Calculated properties

DD-RSH-CAM with spin-orbit coupling gives BiTa₇O₁₉ [P6̄c2] a calculated DD-RSH-CAM direct–fundamental gap difference E_g,dir − E_g of 0.00 eV.

r²SCAN+U gives CrZrO₄ [I4₁/amd] a volume of 9.8 Å3/atom.

r²SCAN predicts that Ag2MgGeS4 [Pc] has a net magnetization of 0.00 μB/atom.

r²SCAN gives a (101̄1)-oriented surface of AuSb [P6₃/mmc] a work function Φ of 4.66 eV.

phonons alone in PBEsol, at 300 K gives Ta₂Nb₂C₃ [C2/m] an electron λ_mfp(300 K) of 7.6 nm.

r²SCAN predicts that pyrochlore La₂Hf₂O₇ [Fd3̄m] has a r2SCAN full-QHA average linear CTE at 300 K of 9.6 ppm/K and a r²SCAN fraction of the positive part of CTE(300 K) compensated by modes with γ_i < 0 of 0.00 %. Measurements on it find a linear thermal expansion coefficient of 8.76 10⁻⁶/K.

r²SCAN gives Er2CuCd [P4/mmm] a r2SCAN square-wire resistivity ρ (w = 8 nm, T = 300 K, any SOC correction included) of 39.3 μΩ-cm, a Drude relaxation time at 300 K (r2SCAN, with any spin-orbit correction) of 7.8 fs, a phonon-limited electrical resistivity at 77 K from the Ziman formula of 6.80 μΩ-cm, an unscreened plasma frequency (r2SCAN, spin-orbit corrected where applicable) of 4.47 eV, a d ln ρ_e-ph/dT at T = 300 K (r2SCAN, SOC-corrected where applicable) of 0.342 % per K and a resistivity anisotropy ρ_max/ρ_min (r2SCAN, with any spin-orbit correction) of 1.11.

r²SCAN+rVV10 predicts that anti-Ruddlesden-Popper Sr₄Sb₂O has a modulus of rigidity of 32 GPa and a modulus of elasticity in tension of 78 GPa.

AMSET without the carriers' screening of phonons (r²SCAN's bands fitted to HSE06's, with spin-orbit coupling) predicts that YVO₂(SeO₃)₂ [P2₁/c] has an AMSET thermopower at n = 10¹⁹ cm⁻³ and T = 900 K of -589 μV/K and a polar optical phonon (POP) fraction of intrinsic electron scattering at 900 K of 35 %.

r²SCANh predicts that BaSmCuS3 [Cmcm] has a volume of 23.9 Å3/atom.

r²SCAN+rVV10 predicts that the (112) surface of La3Mg7In4 [C2/m] has a surface energy γ of 0.97 J/m².

r²SCAN gives MgHfF₆ [R3̄] a density ρ of 4.37 g/cc, a formation energy ΔE_cp relative to the most competing phases of -10 meV atom⁻¹ and an E_coh of 5.66 eV atom⁻¹.

r²SCAN predicts that a (001)-oriented surface of Li₃TiIn₄ [P4/mmm] has a surface energy γ of 0.67 J/m².

r²SCAN+U+rVV10 gives LaMoO₃ [Pnma] a density ρ of 7.04 g/cc and a formation energy ΔE_cp relative to the most competing phases of -89 meV atom⁻¹.

r²SCAN predicts that In₃Ga₅O₁₂ [Ia3̄d] has an electron DOS mass of 0.22 m_0, a density of states effective mass of holes m_dh of 23.17 m_0, a smallest splitting between the lowest and next conduction bands near the conduction band minimum of 2.51 eV, a m*_e along the lightest axis of 0.23 m_0, an effective electron mass m_n* in the direction of largest mass of 0.23 m_0 and an absolute CBM offset between spin channels of 0.00 eV.

r²SCAN gives CdIn₅O₈ [F4̄3m] an E_f of -1.69 eV atom⁻¹.

r²SCAN+rVV10 predicts that Y2SnSb [Cmcm] has a volume of 28.5 Å3/atom.

r²SCAN predicts that a (001)-oriented surface of Ra₂Sn [Pnma] has a work function Φ of 2.29 eV.

r²SCAN predicts that a (100)-oriented surface of β-MgPd₃ [Pm3̄m] has a surface energy γ of 1.57 J/m².

r²SCAN's bands fitted to HSE06's (with spin-orbit coupling) predicts that pyrite-type MgSe₂ [Pa3̄] has a HSE06+SOC band gap of the bands used of 2.62 eV.

the bands' velocities (r²SCAN, with PBEsol's spin-orbit correction) gives In₃SbTe₂ [Immm] an unscreened plasma frequency (r2SCAN, spin-orbit corrected where applicable) of 5.66 eV.

r²SCAN gives Cu₃Ga [P6₃/mmc] a room-temperature resistivity of 5.0 μΩ-cm.

r²SCAN+rVV10 gives LiSnP [R3̄m] an E_f of -0.41 eV atom⁻¹.

Meep, on r²SCAN predicts that Ti₄TaIr [C2/m] has a wire-grid PER at 365 nm of 34.5 dB and a wire-grid polarizer transmittance at 365 nm of 65 %.